Computed values

- CsK4AgP2 (P63/mmc, no. 194): r²SCAN+rVV10 shifted to the HSE06 gap n_∞ 2.39, electronic dielectric constant 5.71, n at 589 nm 3.05, long-wavelength birefringence 0.381, birefringence (λ = 589 nm) 0.875, direct absorption onset at α = 1 μm⁻¹ 1.84 eV
- Cs2PuCl4F2 (C2/m): r²SCAN+rVV10 shifted to the HSE06 gap n_∞ 1.68, electronic dielectric constant 2.81, n at 589 nm 1.70, long-wavelength birefringence 0.083, birefringence (λ = 589 nm) 0.097, V-number 38
- Na3LiMn2O6 (C2/m, no. 12): r²SCAN+U shifted to the HSE06 gap n_∞ 2.13, electronic dielectric constant 4.55, n at 589 nm 2.24, long-wavelength birefringence 0.185, birefringence (λ = 589 nm) 0.231, V-number 14
- Li2Pb3Cl8 (C2/m, no. 12): r²SCAN+rVV10 shifted to the HSE06 gap n_∞ 1.92, electronic dielectric constant 3.68, n at 589 nm 1.97, long-wavelength birefringence 0.064, birefringence (λ = 589 nm) 0.070, V-number 24
- C20H44N4NiO4P2S4 (P-1, no. 2): r²SCAN+rVV10 shifted to the HSE06 gap n_∞ 1.63, electronic dielectric constant 2.64, n at 589 nm 1.65, long-wavelength birefringence 0.145, birefringence (λ = 589 nm) 0.163, V-number 40
- alpha-cobalt sulfate: r²SCAN+U shifted to the HSE06 gap n_∞ 1.72, electronic dielectric constant 2.95, n at 589 nm 1.74, long-wavelength birefringence 0.029, birefringence (λ = 589 nm) 0.033, V-number 57
- Rb2Th(BO3)2 (R-3m, no. 166): r²SCAN shifted to the HSE06 gap n_∞ 1.69, electronic dielectric constant 2.85, n at 589 nm 1.70, long-wavelength birefringence 0.069, birefringence (λ = 589 nm) 0.074, V-number 57
- MgPuI6 (P-31m, no. 162): r²SCAN+rVV10 shifted to the HSE06 gap n_∞ 2.27, electronic dielectric constant 5.15, n at 589 nm 2.29, long-wavelength birefringence 0.118, birefringence (λ = 589 nm) 0.336, direct absorption onset at α = 1 μm⁻¹ 1.46 eV
- V9O21(PO4) (I-4, no. 82): r²SCAN shifted to the HSE06 gap n_∞ 2.59, electronic dielectric constant 6.73, n at 589 nm 2.90, long-wavelength birefringence 0.131, birefringence (λ = 589 nm) 0.243, direct absorption onset at α = 1 μm⁻¹ 2.36 eV
- C26H32N2O13 (C2, no. 5): r²SCAN+rVV10 shifted to the HSE06 gap n_∞ 1.65, electronic dielectric constant 2.71, n at 589 nm 1.67, long-wavelength birefringence 0.069, birefringence (λ = 589 nm) 0.084, V-number 31
- Rb2ScPu3O12 (C2, no. 5): r²SCAN shifted to the HSE06 gap n_∞ 2.15, electronic dielectric constant 4.62, n at 589 nm 2.39, long-wavelength birefringence 0.185, birefringence (λ = 589 nm) 0.482, direct absorption onset at α = 1 μm⁻¹ 2.38 eV
- TbHoNCl3 (C2/m): r²SCAN+rVV10 shifted to the HSE06 gap n_∞ 2.00, electronic dielectric constant 4.01, n at 589 nm 2.05, long-wavelength birefringence 0.058, birefringence (λ = 589 nm) 0.066, V-number 28
- K2MnU3O11 (R-3c, no. 167): r²SCAN+U shifted to the HSE06 gap n_∞ 2.12, electronic dielectric constant 4.50, n at 589 nm 2.22, long-wavelength birefringence 0.033, birefringence (λ = 589 nm) 0.016, V-number 14
- As2Te2S (R-3m, no. 166): r²SCAN+rVV10 shifted to the HSE06 gap n_∞ 5.38, electronic dielectric constant 29.0, n at 589 nm 5.99, long-wavelength birefringence 0.885, birefringence (λ = 589 nm) 0.911, direct absorption onset at α = 1 μm⁻¹ 1.18 eV
- Rb2AgVS4 (Fddd): r²SCAN+rVV10 shifted to the HSE06 gap n_∞ 2.23, electronic dielectric constant 4.96, n at 589 nm 2.46, long-wavelength birefringence 0.152, birefringence (λ = 589 nm) 0.186, direct absorption onset at α = 1 μm⁻¹ 2.51 eV
- Ba3Si4As6 (P21/m, no. 11): r²SCAN+rVV10 shifted to the HSE06 gap n_∞ 3.11, electronic dielectric constant 9.66, n at 589 nm 3.66, long-wavelength birefringence 0.179, birefringence (λ = 589 nm) 0.179, direct absorption onset at α = 1 μm⁻¹ 1.72 eV
- K2MgNpSe4 (P2/m): r²SCAN+rVV10 shifted to the HSE06 gap n_∞ 2.28, electronic dielectric constant 5.18, n at 589 nm 2.45, long-wavelength birefringence 0.186, birefringence (λ = 589 nm) 0.268, direct absorption onset at α = 1 μm⁻¹ 2.54 eV
- Na2InNpCl6 (R3): r²SCAN+rVV10 shifted to the HSE06 gap n_∞ 1.74, electronic dielectric constant 3.04, n at 589 nm 1.78, long-wavelength birefringence 0.005, birefringence (λ = 589 nm) 0.009, V-number 32
- Sr2Fe(PO4)3 (C2/c, no. 15): r²SCAN+U shifted to the HSE06 gap n_∞ 2.04, electronic dielectric constant 4.16, n at 589 nm 2.97, long-wavelength birefringence 0.476, birefringence (λ = 589 nm) 1.877, direct absorption onset at α = 1 μm⁻¹ 2.00 eV
- pyrophanite (manganese titanate) (R-3, no. 148): r²SCAN+U shifted to the HSE06 gap n_∞ 2.25, electronic dielectric constant 5.05, n at 589 nm 2.35, long-wavelength birefringence 0.115, birefringence (λ = 589 nm) 0.125, V-number 15 [measured: refractive index 2.21 (pyrophanite, at 589 nm, along c), size of the birefringence 0.27 (pyrophanite, at 589 nm)]
- Mg2Mn(PO4)2 (P21/c, no. 14): r²SCAN+U shifted to the HSE06 gap n_∞ 1.57, electronic dielectric constant 2.47, n at 589 nm 1.58, long-wavelength birefringence 0.017, birefringence (λ = 589 nm) 0.017, V-number 73
- LaNpBr6 (P-6, no. 174): r²SCAN+rVV10 shifted to the HSE06 gap n_∞ 1.95, electronic dielectric constant 3.80, n at 589 nm 1.99, long-wavelength birefringence 0.042, birefringence (λ = 589 nm) 0.046, V-number 38
- CsAgCdCl4 (P21/m, no. 11): r²SCAN+rVV10 shifted to the HSE06 gap n_∞ 1.76, electronic dielectric constant 3.08, n at 589 nm 1.79, long-wavelength birefringence 0.039, birefringence (λ = 589 nm) 0.040, V-number 37
- Cs2Li4BiAs (Pmm2, no. 25): r²SCAN shifted to the HSE06 gap+SOC n_∞ 2.57, electronic dielectric constant 6.58, n at 589 nm 3.03, long-wavelength birefringence 0.058, birefringence (λ = 589 nm) 0.054, direct absorption onset at α = 1 μm⁻¹ 1.37 eV
- LaCoF7 (P21/c): r²SCAN+U shifted to the HSE06 gap n_∞ 1.68, electronic dielectric constant 2.81, n at 589 nm 1.72, long-wavelength birefringence 0.028, birefringence (λ = 589 nm) 0.032, V-number 22
- KCrS2 (R-3m): r²SCAN shifted to the HSE06 gap n_∞ 2.44, electronic dielectric constant 5.97, n at 589 nm 2.65, long-wavelength birefringence 0.239, birefringence (λ = 589 nm) 0.331, direct absorption onset at α = 1 μm⁻¹ 2.91 eV
- C12H13O9Rb (P-1): r²SCAN+rVV10 shifted to the HSE06 gap n_∞ 1.64, electronic dielectric constant 2.70, n at 589 nm 1.66, long-wavelength birefringence 0.051, birefringence (λ = 589 nm) 0.052, V-number 53
- KCdIrCl6 (P312, no. 149): r²SCAN+rVV10 shifted to the HSE06 gap n_∞ 1.82, electronic dielectric constant 3.31, n at 589 nm 1.86, long-wavelength birefringence 0.046, birefringence (λ = 589 nm) 0.054, V-number 30
- LiBaCeBr6 (P-31c, no. 163): r²SCAN+U shifted to the HSE06 gap n_∞ 1.67, electronic dielectric constant 2.79, n at 589 nm 1.69, long-wavelength birefringence 0.011, birefringence (λ = 589 nm) 0.012, V-number 49
- Y5O4(SeO3)2Cl3 (C2/m, no. 12): r²SCAN shifted to the HSE06 gap n_∞ 1.89, electronic dielectric constant 3.56, n at 589 nm 1.92, long-wavelength birefringence 0.098, birefringence (λ = 589 nm) 0.105, V-number 42
- SrYCuSe2S (Cmcm, no. 63): r²SCAN shifted to the HSE06 gap n_∞ 2.52, electronic dielectric constant 6.33, n at 589 nm 2.69, long-wavelength birefringence 0.058, birefringence (λ = 589 nm) 0.063, direct absorption onset at α = 1 μm⁻¹ 2.71 eV
- CuGa2GeO6 (P1, no. 1): r²SCAN shifted to the HSE06 gap n_∞ 1.92, electronic dielectric constant 3.67, n at 589 nm 1.95, long-wavelength birefringence 0.085, birefringence (λ = 589 nm) 0.095, V-number 40